Computed values

Calculations on GaS6Sc3 (R3) (temperature: 300, mass of: Ga, mass: 114.8) with Boltzmann equation in r2SCAN, with Ga's mass set to 114.8 yield a share of the lattice thermal conductivity that is tunnelling between modes at 300 K by the Boltzmann equation in r2SCAN, with one element's mass changed of 33.00 %, a share of the heat-carrying phonons' scattering that is by four-phonon collisions at 300 K by the Boltzmann equation in r2SCAN, with one element's mass changed of 18.0 %, a free path beyond which half of the heat is carried at 300 K by the Boltzmann equation in r2SCAN, with one element's mass changed of 12.6 nm, a lattice thermal conductivity along a at 300 K by the Boltzmann equation in r2SCAN, with one element's mass changed of 1.17 W/(m K), a lattice thermal conductivity along b at 300 K by the Boltzmann equation in r2SCAN, with one element's mass changed of 1.17 W/(m K) and a lattice thermal conductivity along c at 300 K by the Boltzmann equation in r2SCAN, with one element's mass changed of 1.28 W/(m K).

With Boltzmann equation in r2SCAN, with Cd's mass set to 65.4, we obtain for Cd3Mg2S4Se (I-4m2) (temperature: 300, mass of: Cd, mass: 65.4) a share of the lattice thermal conductivity that is tunnelling between modes at 300 K by the Boltzmann equation in r2SCAN, with one element's mass changed of 1.43 %, a share of the heat-carrying phonons' scattering that is by four-phonon collisions at 300 K by the Boltzmann equation in r2SCAN, with one element's mass changed of 22.8 %, a free path beyond which half of the heat is carried at 300 K by the Boltzmann equation in r2SCAN, with one element's mass changed of 91.7 nm, a lattice thermal conductivity along a at 300 K by the Boltzmann equation in r2SCAN, with one element's mass changed of 10.98 W/(m K), a lattice thermal conductivity along b at 300 K by the Boltzmann equation in r2SCAN, with one element's mass changed of 10.98 W/(m K) and a lattice thermal conductivity along c at 300 K by the Boltzmann equation in r2SCAN, with one element's mass changed of 7.76 W/(m K).

Calculations on AlGeO3 (P-31m) (temperature: 300, mass of: Al, mass: 115.0) with Boltzmann equation in r2SCAN, with Al's mass set to 115 yield a share of the lattice thermal conductivity that is tunnelling between modes at 300 K by the Boltzmann equation in r2SCAN, with one element's mass changed of 1.32 %, a share of the heat-carrying phonons' scattering that is by four-phonon collisions at 300 K by the Boltzmann equation in r2SCAN, with one element's mass changed of 2.3 %, a free path beyond which half of the heat is carried at 300 K by the Boltzmann equation in r2SCAN, with one element's mass changed of 322.8 nm, a lattice thermal conductivity along a at 300 K by the Boltzmann equation in r2SCAN, with one element's mass changed of 44.15 W/(m K), a lattice thermal conductivity along b at 300 K by the Boltzmann equation in r2SCAN, with one element's mass changed of 44.15 W/(m K) and a lattice thermal conductivity along c at 300 K by the Boltzmann equation in r2SCAN, with one element's mass changed of 25.41 W/(m K).

Calculations on Al4CdO7 (C2/c) (temperature: 300, mass of: Cd, mass: 207.0) with Boltzmann equation in r2SCAN, with Cd's mass set to 207 yield a share of the lattice thermal conductivity that is tunnelling between modes at 300 K by the Boltzmann equation in r2SCAN, with one element's mass changed of 7.32 %, a share of the heat-carrying phonons' scattering that is by four-phonon collisions at 300 K by the Boltzmann equation in r2SCAN, with one element's mass changed of 5.2 %, a free path beyond which half of the heat is carried at 300 K by the Boltzmann equation in r2SCAN, with one element's mass changed of 59.7 nm, a lattice thermal conductivity along a at 300 K by the Boltzmann equation in r2SCAN, with one element's mass changed of 6.55 W/(m K), a lattice thermal conductivity along b at 300 K by the Boltzmann equation in r2SCAN, with one element's mass changed of 6.77 W/(m K) and a lattice thermal conductivity along c at 300 K by the Boltzmann equation in r2SCAN, with one element's mass changed of 9.31 W/(m K).

Calculations on spinel Al2Se4Zn (temperature: 300, mass of: Zn, mass: 161.0) with Boltzmann equation in r2SCAN, with Zn's mass set to 161 yield a share of the lattice thermal conductivity that is tunnelling between modes at 300 K by the Boltzmann equation in r2SCAN, with one element's mass changed of 5.94 %, a share of the heat-carrying phonons' scattering that is by four-phonon collisions at 300 K by the Boltzmann equation in r2SCAN, with one element's mass changed of 5.7 %, a free path beyond which half of the heat is carried at 300 K by the Boltzmann equation in r2SCAN, with one element's mass changed of 109.9 nm, a lattice thermal conductivity along a at 300 K by the Boltzmann equation in r2SCAN, with one element's mass changed of 6.11 W/(m K), a lattice thermal conductivity along b at 300 K by the Boltzmann equation in r2SCAN, with one element's mass changed of 6.11 W/(m K) and a lattice thermal conductivity along c at 300 K by the Boltzmann equation in r2SCAN, with one element's mass changed of 6.11 W/(m K).

Calculations on La4Se7S (P1) (temperature: 300, mass of: S, mass: 79.0) with Boltzmann equation in r2SCAN, with S's mass set to 79 yield a share of the lattice thermal conductivity that is tunnelling between modes at 300 K by the Boltzmann equation in r2SCAN, with one element's mass changed of 10.30 %, a share of the heat-carrying phonons' scattering that is by four-phonon collisions at 300 K by the Boltzmann equation in r2SCAN, with one element's mass changed of 7.4 %, a free path beyond which half of the heat is carried at 300 K by the Boltzmann equation in r2SCAN, with one element's mass changed of 15.8 nm, a lattice thermal conductivity along a at 300 K by the Boltzmann equation in r2SCAN, with one element's mass changed of 1.92 W/(m K), a lattice thermal conductivity along b at 300 K by the Boltzmann equation in r2SCAN, with one element's mass changed of 1.69 W/(m K) and a lattice thermal conductivity along c at 300 K by the Boltzmann equation in r2SCAN, with one element's mass changed of 1.90 W/(m K).

Calculations on Be2CuGaS4 (I-42m) (temperature: 300, mass of: S, mass: 33.0) with Boltzmann equation in r2SCAN, with S's mass set to 33 yield a share of the lattice thermal conductivity that is tunnelling between modes at 300 K by the Boltzmann equation in r2SCAN, with one element's mass changed of 0.73 %, a share of the heat-carrying phonons' scattering that is by four-phonon collisions at 300 K by the Boltzmann equation in r2SCAN, with one element's mass changed of 10.1 %, a free path beyond which half of the heat is carried at 300 K by the Boltzmann equation in r2SCAN, with one element's mass changed of 180.5 nm, a lattice thermal conductivity along a at 300 K by the Boltzmann equation in r2SCAN, with one element's mass changed of 21.35 W/(m K), a lattice thermal conductivity along b at 300 K by the Boltzmann equation in r2SCAN, with one element's mass changed of 21.35 W/(m K) and a lattice thermal conductivity along c at 300 K by the Boltzmann equation in r2SCAN, with one element's mass changed of 17.79 W/(m K).

With Boltzmann equation in r2SCAN, with Cd's mass set to 24.3, we obtain for BeCd4Te5 (I-4) (temperature: 300, grain: 20, mass of: Cd, mass: 24.3) a share of the lattice thermal conductivity that is tunnelling between modes at 300 K by the Boltzmann equation in r2SCAN, with one element's mass changed of 1.28 %, a share of the heat-carrying phonons' scattering that is by four-phonon collisions at 300 K by the Boltzmann equation in r2SCAN, with one element's mass changed of 15.6 %, a free path beyond which half of the heat is carried at 300 K by the Boltzmann equation in r2SCAN, with one element's mass changed of 206.1 nm, a lattice thermal conductivity along a at 300 K by the Boltzmann equation in r2SCAN, with one element's mass changed of 7.35 W/(m K), a lattice thermal conductivity along b at 300 K by the Boltzmann equation in r2SCAN, with one element's mass changed of 7.35 W/(m K) and a lattice thermal conductivity along c at 300 K by the Boltzmann equation in r2SCAN, with one element's mass changed of 6.55 W/(m K).

Calculations on Al3O12Sc2Tm3 garnet (temperature: 300, grain: 20, mass of: Tm, mass: 87.6) with Boltzmann equation in r2SCAN, with Tm's mass set to 87.6 yield a share of the lattice thermal conductivity that is tunnelling between modes at 300 K by the Boltzmann equation in r2SCAN, with one element's mass changed of 22.08 %, a share of the heat-carrying phonons' scattering that is by four-phonon collisions at 300 K by the Boltzmann equation in r2SCAN, with one element's mass changed of 3.4 %, a free path beyond which half of the heat is carried at 300 K by the Boltzmann equation in r2SCAN, with one element's mass changed of 54.4 nm, a lattice thermal conductivity along a at 300 K by the Boltzmann equation in r2SCAN, with one element's mass changed of 4.99 W/(m K), a lattice thermal conductivity along b at 300 K by the Boltzmann equation in r2SCAN, with one element's mass changed of 4.99 W/(m K) and a lattice thermal conductivity along c at 300 K by the Boltzmann equation in r2SCAN, with one element's mass changed of 4.99 W/(m K).

With Boltzmann equation in r2SCAN, with Hf's mass set to 91.2, we obtain for α-NaFeO2-type SrHfN2 (R-3m) (temperature: 300, mass of: Hf, mass: 91.2) a share of the lattice thermal conductivity that is tunnelling between modes at 300 K by the Boltzmann equation in r2SCAN, with one element's mass changed of 3.92 %, a share of the heat-carrying phonons' scattering that is by four-phonon collisions at 300 K by the Boltzmann equation in r2SCAN, with one element's mass changed of 15.7 %, a free path beyond which half of the heat is carried at 300 K by the Boltzmann equation in r2SCAN, with one element's mass changed of 11.2 nm, a lattice thermal conductivity along a at 300 K by the Boltzmann equation in r2SCAN, with one element's mass changed of 8.26 W/(m K), a lattice thermal conductivity along b at 300 K by the Boltzmann equation in r2SCAN, with one element's mass changed of 8.26 W/(m K) and a lattice thermal conductivity along c at 300 K by the Boltzmann equation in r2SCAN, with one element's mass changed of 7.30 W/(m K).

With Boltzmann equation in r2SCAN+rVV10, with S's mass set to 79, we obtain for AlAsSZn (R3m) (temperature: 300, mass of: S, mass: 79.0) a share of the lattice thermal conductivity that is tunnelling between modes at 300 K by the Boltzmann equation in r2SCAN, with one element's mass changed of 0.50 %, a share of the heat-carrying phonons' scattering that is by four-phonon collisions at 300 K by the Boltzmann equation in r2SCAN, with one element's mass changed of 9.3 %, a free path beyond which half of the heat is carried at 300 K by the Boltzmann equation in r2SCAN, with one element's mass changed of 121.2 nm, a lattice thermal conductivity along a at 300 K by the Boltzmann equation in r2SCAN, with one element's mass changed of 16.12 W/(m K), a lattice thermal conductivity along b at 300 K by the Boltzmann equation in r2SCAN, with one element's mass changed of 16.12 W/(m K) and a lattice thermal conductivity along c at 300 K by the Boltzmann equation in r2SCAN, with one element's mass changed of 15.19 W/(m K).

With Boltzmann equation in r2SCAN, with Ca's mass set to 112.4, we obtain for CaCd4O5 (I4/m) (temperature: 300, mass of: Ca, mass: 112.4) a share of the lattice thermal conductivity that is tunnelling between modes at 300 K by the Boltzmann equation in r2SCAN, with one element's mass changed of 5.62 %, a share of the heat-carrying phonons' scattering that is by four-phonon collisions at 300 K by the Boltzmann equation in r2SCAN, with one element's mass changed of 15.1 %, a free path beyond which half of the heat is carried at 300 K by the Boltzmann equation in r2SCAN, with one element's mass changed of 75.2 nm, a lattice thermal conductivity along a at 300 K by the Boltzmann equation in r2SCAN, with one element's mass changed of 9.96 W/(m K), a lattice thermal conductivity along b at 300 K by the Boltzmann equation in r2SCAN, with one element's mass changed of 9.96 W/(m K) and a lattice thermal conductivity along c at 300 K by the Boltzmann equation in r2SCAN, with one element's mass changed of 9.33 W/(m K).

Calculations on ordered CdSe0.5S0.5 (P3m1) (temperature: 300, mass of: Se, mass: 127.6) with Boltzmann equation in r2SCAN+rVV10, with Se's mass set to 127.6 yield a share of the lattice thermal conductivity that is tunnelling between modes at 300 K by the Boltzmann equation in r2SCAN, with one element's mass changed of 1.12 %, a share of the heat-carrying phonons' scattering that is by four-phonon collisions at 300 K by the Boltzmann equation in r2SCAN, with one element's mass changed of 29.8 %, a free path beyond which half of the heat is carried at 300 K by the Boltzmann equation in r2SCAN, with one element's mass changed of 71.7 nm, a lattice thermal conductivity along a at 300 K by the Boltzmann equation in r2SCAN, with one element's mass changed of 5.21 W/(m K), a lattice thermal conductivity along b at 300 K by the Boltzmann equation in r2SCAN, with one element's mass changed of 5.21 W/(m K) and a lattice thermal conductivity along c at 300 K by the Boltzmann equation in r2SCAN, with one element's mass changed of 4.36 W/(m K).

Calculations on LiCaAs (Pnma) (temperature: 300, mass of: Li, mass: 23.0) with Boltzmann equation in r2SCAN+rVV10, with Li's mass set to 23 yield a share of the lattice thermal conductivity that is tunnelling between modes at 300 K by the Boltzmann equation in r2SCAN, with one element's mass changed of 6.48 %, a share of the heat-carrying phonons' scattering that is by four-phonon collisions at 300 K by the Boltzmann equation in r2SCAN, with one element's mass changed of 9.9 %, a free path beyond which half of the heat is carried at 300 K by the Boltzmann equation in r2SCAN, with one element's mass changed of 12.3 nm, a lattice thermal conductivity along a at 300 K by the Boltzmann equation in r2SCAN, with one element's mass changed of 3.64 W/(m K), a lattice thermal conductivity along b at 300 K by the Boltzmann equation in r2SCAN, with one element's mass changed of 4.86 W/(m K) and a lattice thermal conductivity along c at 300 K by the Boltzmann equation in r2SCAN, with one element's mass changed of 3.48 W/(m K).

Calculations on AgHg2AlTe4 (I-42m) (temperature: 300, grain: 20, mass of: Hg, mass: 88.8) with Boltzmann equation in r2SCAN, with Hg's mass set to 88.8 yield a share of the lattice thermal conductivity that is tunnelling between modes at 300 K by the Boltzmann equation in r2SCAN, with one element's mass changed of 11.47 %, a share of the heat-carrying phonons' scattering that is by four-phonon collisions at 300 K by the Boltzmann equation in r2SCAN, with one element's mass changed of 37.2 %, a free path beyond which half of the heat is carried at 300 K by the Boltzmann equation in r2SCAN, with one element's mass changed of 40.8 nm, a lattice thermal conductivity along a at 300 K by the Boltzmann equation in r2SCAN, with one element's mass changed of 0.99 W/(m K), a lattice thermal conductivity along b at 300 K by the Boltzmann equation in r2SCAN, with one element's mass changed of 0.99 W/(m K) and a lattice thermal conductivity along c at 300 K by the Boltzmann equation in r2SCAN, with one element's mass changed of 0.93 W/(m K).

Calculations on Ca2Ga2SeS4 (P-3m1) (temperature: 300, mass of: Ga, mass: 114.8) with Boltzmann equation in r2SCAN+rVV10, with Ga's mass set to 114.8 yield a share of the lattice thermal conductivity that is tunnelling between modes at 300 K by the Boltzmann equation in r2SCAN, with one element's mass changed of 2.26 %, a share of the heat-carrying phonons' scattering that is by four-phonon collisions at 300 K by the Boltzmann equation in r2SCAN, with one element's mass changed of 7.4 %, a free path beyond which half of the heat is carried at 300 K by the Boltzmann equation in r2SCAN, with one element's mass changed of 41.7 nm, a lattice thermal conductivity along a at 300 K by the Boltzmann equation in r2SCAN, with one element's mass changed of 9.97 W/(m K), a lattice thermal conductivity along b at 300 K by the Boltzmann equation in r2SCAN, with one element's mass changed of 9.97 W/(m K) and a lattice thermal conductivity along c at 300 K by the Boltzmann equation in r2SCAN, with one element's mass changed of 1.48 W/(m K).

With Boltzmann equation in r2SCAN+rVV10, with S's mass set to 79, we obtain for CdHgMg2S4 (I-42m) (temperature: 300, mass of: S, mass: 79.0) a share of the lattice thermal conductivity that is tunnelling between modes at 300 K by the Boltzmann equation in r2SCAN, with one element's mass changed of 5.00 %, a share of the heat-carrying phonons' scattering that is by four-phonon collisions at 300 K by the Boltzmann equation in r2SCAN, with one element's mass changed of 25.0 %, a free path beyond which half of the heat is carried at 300 K by the Boltzmann equation in r2SCAN, with one element's mass changed of 16.3 nm, a lattice thermal conductivity along a at 300 K by the Boltzmann equation in r2SCAN, with one element's mass changed of 2.89 W/(m K), a lattice thermal conductivity along b at 300 K by the Boltzmann equation in r2SCAN, with one element's mass changed of 2.89 W/(m K) and a lattice thermal conductivity along c at 300 K by the Boltzmann equation in r2SCAN, with one element's mass changed of 1.60 W/(m K).

With Boltzmann equation in r2SCAN, with Al's mass set to 69.7, we obtain for Al2MoO6 (P4_2/mnm) (temperature: 300, mass of: Al, mass: 69.7) a share of the lattice thermal conductivity that is tunnelling between modes at 300 K by the Boltzmann equation in r2SCAN, with one element's mass changed of 7.23 %, a share of the heat-carrying phonons' scattering that is by four-phonon collisions at 300 K by the Boltzmann equation in r2SCAN, with one element's mass changed of 5.8 %, a free path beyond which half of the heat is carried at 300 K by the Boltzmann equation in r2SCAN, with one element's mass changed of 22.9 nm, a lattice thermal conductivity along a at 300 K by the Boltzmann equation in r2SCAN, with one element's mass changed of 10.96 W/(m K), a lattice thermal conductivity along b at 300 K by the Boltzmann equation in r2SCAN, with one element's mass changed of 10.96 W/(m K) and a lattice thermal conductivity along c at 300 K by the Boltzmann equation in r2SCAN, with one element's mass changed of 10.37 W/(m K).

Calculations on O4Rb2Zn3 (C2/c) (temperature: 300, mass of: Rb, mass: 250.0) with Boltzmann equation in r2SCAN, with Rb's mass set to 250 yield a share of the lattice thermal conductivity that is tunnelling between modes at 300 K by the Boltzmann equation in r2SCAN, with one element's mass changed of 12.27 %, a share of the heat-carrying phonons' scattering that is by four-phonon collisions at 300 K by the Boltzmann equation in r2SCAN, with one element's mass changed of 8.6 %, a free path beyond which half of the heat is carried at 300 K by the Boltzmann equation in r2SCAN, with one element's mass changed of 20.7 nm, a lattice thermal conductivity along a at 300 K by the Boltzmann equation in r2SCAN, with one element's mass changed of 1.69 W/(m K), a lattice thermal conductivity along b at 300 K by the Boltzmann equation in r2SCAN, with one element's mass changed of 1.64 W/(m K) and a lattice thermal conductivity along c at 300 K by the Boltzmann equation in r2SCAN, with one element's mass changed of 2.42 W/(m K).

With Boltzmann equation in r2SCAN, with Mg's mass set to 112.4, we obtain for chalcopyrite As2MgSn (temperature: 300, mass of: Mg, mass: 112.4) a share of the lattice thermal conductivity that is tunnelling between modes at 300 K by the Boltzmann equation in r2SCAN, with one element's mass changed of 1.10 %, a share of the heat-carrying phonons' scattering that is by four-phonon collisions at 300 K by the Boltzmann equation in r2SCAN, with one element's mass changed of 11.7 %, a free path beyond which half of the heat is carried at 300 K by the Boltzmann equation in r2SCAN, with one element's mass changed of 261.3 nm, a lattice thermal conductivity along a at 300 K by the Boltzmann equation in r2SCAN, with one element's mass changed of 12.03 W/(m K), a lattice thermal conductivity along b at 300 K by the Boltzmann equation in r2SCAN, with one element's mass changed of 12.03 W/(m K) and a lattice thermal conductivity along c at 300 K by the Boltzmann equation in r2SCAN, with one element's mass changed of 12.99 W/(m K).

With Boltzmann equation in r2SCAN, with Hg's mass set to 65.4, we obtain for HgZn3Te4 (I-42m) (temperature: 300, mass of: Hg, mass: 65.4) a share of the lattice thermal conductivity that is tunnelling between modes at 300 K by the Boltzmann equation in r2SCAN, with one element's mass changed of 2.04 %, a share of the heat-carrying phonons' scattering that is by four-phonon collisions at 300 K by the Boltzmann equation in r2SCAN, with one element's mass changed of 26.8 %, a free path beyond which half of the heat is carried at 300 K by the Boltzmann equation in r2SCAN, with one element's mass changed of 141.6 nm, a lattice thermal conductivity along a at 300 K by the Boltzmann equation in r2SCAN, with one element's mass changed of 6.21 W/(m K), a lattice thermal conductivity along b at 300 K by the Boltzmann equation in r2SCAN, with one element's mass changed of 6.21 W/(m K) and a lattice thermal conductivity along c at 300 K by the Boltzmann equation in r2SCAN, with one element's mass changed of 5.75 W/(m K).

Calculations on kesterite Ag2GeS4Zn (temperature: 300, mass of: Ag, mass: 63.5) with Boltzmann equation in r2SCAN, with Ag's mass set to 63.5 yield a share of the lattice thermal conductivity that is tunnelling between modes at 300 K by the Boltzmann equation in r2SCAN, with one element's mass changed of 15.70 %, a share of the heat-carrying phonons' scattering that is by four-phonon collisions at 300 K by the Boltzmann equation in r2SCAN, with one element's mass changed of 32.1 %, a free path beyond which half of the heat is carried at 300 K by the Boltzmann equation in r2SCAN, with one element's mass changed of 10.3 nm, a lattice thermal conductivity along a at 300 K by the Boltzmann equation in r2SCAN, with one element's mass changed of 1.02 W/(m K), a lattice thermal conductivity along b at 300 K by the Boltzmann equation in r2SCAN, with one element's mass changed of 1.02 W/(m K) and a lattice thermal conductivity along c at 300 K by the Boltzmann equation in r2SCAN, with one element's mass changed of 0.90 W/(m K).

With Boltzmann equation in r2SCAN, with Ge's mass set to 28, we obtain for orthorhombic GeMgN2 (Pna2_1) (temperature: 300, mass of: Ge, mass: 28.0) a share of the lattice thermal conductivity that is tunnelling between modes at 300 K by the Boltzmann equation in r2SCAN, with one element's mass changed of 0.00 %, a share of the heat-carrying phonons' scattering that is by four-phonon collisions at 300 K by the Boltzmann equation in r2SCAN, with one element's mass changed of 2.0 %, a free path beyond which half of the heat is carried at 300 K by the Boltzmann equation in r2SCAN, with one element's mass changed of 220.8 nm, a lattice thermal conductivity along a at 300 K by the Boltzmann equation in r2SCAN, with one element's mass changed of 76.49 W/(m K), a lattice thermal conductivity along b at 300 K by the Boltzmann equation in r2SCAN, with one element's mass changed of 76.65 W/(m K) and a lattice thermal conductivity along c at 300 K by the Boltzmann equation in r2SCAN, with one element's mass changed of 78.39 W/(m K).

With Boltzmann equation in r2SCAN, with In's mass set to 40, we obtain for In2O5P (P-1) (temperature: 300, mass of: In, mass: 40.0) a share of the lattice thermal conductivity that is tunnelling between modes at 300 K by the Boltzmann equation in r2SCAN, with one element's mass changed of 8.88 %, a share of the heat-carrying phonons' scattering that is by four-phonon collisions at 300 K by the Boltzmann equation in r2SCAN, with one element's mass changed of 9.3 %, a free path beyond which half of the heat is carried at 300 K by the Boltzmann equation in r2SCAN, with one element's mass changed of 24.4 nm, a lattice thermal conductivity along a at 300 K by the Boltzmann equation in r2SCAN, with one element's mass changed of 5.22 W/(m K), a lattice thermal conductivity along b at 300 K by the Boltzmann equation in r2SCAN, with one element's mass changed of 6.49 W/(m K) and a lattice thermal conductivity along c at 300 K by the Boltzmann equation in r2SCAN, with one element's mass changed of 4.30 W/(m K).

Calculations on chalcopyrite AlCuS2 (temperature: 300, mass of: Cu, mass: 27.0) with Boltzmann equation in r2SCAN, with Cu's mass set to 27 yield a share of the lattice thermal conductivity that is tunnelling between modes at 300 K by the Boltzmann equation in r2SCAN, with one element's mass changed of 1.00 %, a share of the heat-carrying phonons' scattering that is by four-phonon collisions at 300 K by the Boltzmann equation in r2SCAN, with one element's mass changed of 13.0 %, a free path beyond which half of the heat is carried at 300 K by the Boltzmann equation in r2SCAN, with one element's mass changed of 202.0 nm, a lattice thermal conductivity along a at 300 K by the Boltzmann equation in r2SCAN, with one element's mass changed of 12.64 W/(m K), a lattice thermal conductivity along b at 300 K by the Boltzmann equation in r2SCAN, with one element's mass changed of 12.64 W/(m K) and a lattice thermal conductivity along c at 300 K by the Boltzmann equation in r2SCAN, with one element's mass changed of 13.44 W/(m K).

With Boltzmann equation in r2SCAN+rVV10, with Se's mass set to 32.1, we obtain for AlGaMgSe4 (I-4) (temperature: 300, mass of: Se, mass: 32.1) a share of the lattice thermal conductivity that is tunnelling between modes at 300 K by the Boltzmann equation in r2SCAN, with one element's mass changed of 1.00 %, a share of the heat-carrying phonons' scattering that is by four-phonon collisions at 300 K by the Boltzmann equation in r2SCAN, with one element's mass changed of 7.0 %, a free path beyond which half of the heat is carried at 300 K by the Boltzmann equation in r2SCAN, with one element's mass changed of 86.0 nm, a lattice thermal conductivity along a at 300 K by the Boltzmann equation in r2SCAN, with one element's mass changed of 7.97 W/(m K), a lattice thermal conductivity along b at 300 K by the Boltzmann equation in r2SCAN, with one element's mass changed of 7.97 W/(m K) and a lattice thermal conductivity along c at 300 K by the Boltzmann equation in r2SCAN, with one element's mass changed of 11.05 W/(m K).

Calculations on Mg3ZnSe4 (Pmn21) (temperature: 300, mass of: Se, mass: 32.1) with Boltzmann equation in r2SCAN, with Se's mass set to 32.1 yield a share of the lattice thermal conductivity that is tunnelling between modes at 300 K by the Boltzmann equation in r2SCAN, with one element's mass changed of 1.75 %, a share of the heat-carrying phonons' scattering that is by four-phonon collisions at 300 K by the Boltzmann equation in r2SCAN, with one element's mass changed of 11.1 %, a free path beyond which half of the heat is carried at 300 K by the Boltzmann equation in r2SCAN, with one element's mass changed of 95.3 nm, a lattice thermal conductivity along a at 300 K by the Boltzmann equation in r2SCAN, with one element's mass changed of 11.11 W/(m K), a lattice thermal conductivity along b at 300 K by the Boltzmann equation in r2SCAN, with one element's mass changed of 9.59 W/(m K) and a lattice thermal conductivity along c at 300 K by the Boltzmann equation in r2SCAN, with one element's mass changed of 10.72 W/(m K).

Calculations on ordered Cd0.2Zn0.8Se (I-4m2) (temperature: 300, mass of: Cd, mass: 65.4) with Boltzmann equation in r2SCAN+rVV10, with Cd's mass set to 65.4 yield a share of the lattice thermal conductivity that is tunnelling between modes at 300 K by the Boltzmann equation in r2SCAN, with one element's mass changed of 2.40 %, a share of the heat-carrying phonons' scattering that is by four-phonon collisions at 300 K by the Boltzmann equation in r2SCAN, with one element's mass changed of 21.4 %, a free path beyond which half of the heat is carried at 300 K by the Boltzmann equation in r2SCAN, with one element's mass changed of 80.9 nm, a lattice thermal conductivity along a at 300 K by the Boltzmann equation in r2SCAN, with one element's mass changed of 10.27 W/(m K), a lattice thermal conductivity along b at 300 K by the Boltzmann equation in r2SCAN, with one element's mass changed of 10.27 W/(m K) and a lattice thermal conductivity along c at 300 K by the Boltzmann equation in r2SCAN, with one element's mass changed of 7.17 W/(m K).

Calculations on wolframite InO4Ta (P2/c) (temperature: 300, mass of: In, mass: 69.7) with Boltzmann equation in r2SCAN, with In's mass set to 69.7 yield a share of the lattice thermal conductivity that is tunnelling between modes at 300 K by the Boltzmann equation in r2SCAN, with one element's mass changed of 2.92 %, a share of the heat-carrying phonons' scattering that is by four-phonon collisions at 300 K by the Boltzmann equation in r2SCAN, with one element's mass changed of 3.5 %, a free path beyond which half of the heat is carried at 300 K by the Boltzmann equation in r2SCAN, with one element's mass changed of 56.0 nm, a lattice thermal conductivity along a at 300 K by the Boltzmann equation in r2SCAN, with one element's mass changed of 12.26 W/(m K), a lattice thermal conductivity along b at 300 K by the Boltzmann equation in r2SCAN, with one element's mass changed of 9.13 W/(m K) and a lattice thermal conductivity along c at 300 K by the Boltzmann equation in r2SCAN, with one element's mass changed of 15.88 W/(m K).

Calculations on GeNa2O4Zn (Pc) (temperature: 300, mass of: Ge, mass: 28.0) with Boltzmann equation in r2SCAN, with Ge's mass set to 28 yield a share of the lattice thermal conductivity that is tunnelling between modes at 300 K by the Boltzmann equation in r2SCAN, with one element's mass changed of 5.40 %, a share of the heat-carrying phonons' scattering that is by four-phonon collisions at 300 K by the Boltzmann equation in r2SCAN, with one element's mass changed of 8.9 %, a free path beyond which half of the heat is carried at 300 K by the Boltzmann equation in r2SCAN, with one element's mass changed of 62.6 nm, a lattice thermal conductivity along a at 300 K by the Boltzmann equation in r2SCAN, with one element's mass changed of 6.73 W/(m K), a lattice thermal conductivity along b at 300 K by the Boltzmann equation in r2SCAN, with one element's mass changed of 4.96 W/(m K) and a lattice thermal conductivity along c at 300 K by the Boltzmann equation in r2SCAN, with one element's mass changed of 7.26 W/(m K).

Calculations on HgGa4As4S (I-4) (temperature: 300, grain: 20, mass of: Hg, mass: 69.7) with Boltzmann equation in r2SCAN+rVV10, with Hg's mass set to 69.7 yield a share of the lattice thermal conductivity that is tunnelling between modes at 300 K by the Boltzmann equation in r2SCAN, with one element's mass changed of 2.68 %, a share of the heat-carrying phonons' scattering that is by four-phonon collisions at 300 K by the Boltzmann equation in r2SCAN, with one element's mass changed of 13.3 %, a free path beyond which half of the heat is carried at 300 K by the Boltzmann equation in r2SCAN, with one element's mass changed of 152.3 nm, a lattice thermal conductivity along a at 300 K by the Boltzmann equation in r2SCAN, with one element's mass changed of 5.75 W/(m K), a lattice thermal conductivity along b at 300 K by the Boltzmann equation in r2SCAN, with one element's mass changed of 5.75 W/(m K) and a lattice thermal conductivity along c at 300 K by the Boltzmann equation in r2SCAN, with one element's mass changed of 5.93 W/(m K).

Calculations on Cu2CdGeSeS3 (Cm) (temperature: 300, mass of: Ge, mass: 118.7) with Boltzmann equation in r2SCAN, with Ge's mass set to 118.7 yield a share of the lattice thermal conductivity that is tunnelling between modes at 300 K by the Boltzmann equation in r2SCAN, with one element's mass changed of 2.27 %, a share of the heat-carrying phonons' scattering that is by four-phonon collisions at 300 K by the Boltzmann equation in r2SCAN, with one element's mass changed of 16.0 %, a free path beyond which half of the heat is carried at 300 K by the Boltzmann equation in r2SCAN, with one element's mass changed of 143.3 nm, a lattice thermal conductivity along a at 300 K by the Boltzmann equation in r2SCAN, with one element's mass changed of 5.23 W/(m K), a lattice thermal conductivity along b at 300 K by the Boltzmann equation in r2SCAN, with one element's mass changed of 4.74 W/(m K) and a lattice thermal conductivity along c at 300 K by the Boltzmann equation in r2SCAN, with one element's mass changed of 4.60 W/(m K).